With r2SCAN meta-GGA, we obtain for Ir3 La1 Si7 in R-3c a gap slope with pressure of -8.4 meV/GPa, a calculated gap slope with log volume of 1.51 eV, a calculated least direct gap slope with log volume of 0.85 eV and a hydrostatic bulk modulus of 180 GPa.